DFT results

1. NbWSiC3 in P3m1: BEEF-vdW density of states within about 0.2 eV of the Fermi energy 0.448 states/eV per atom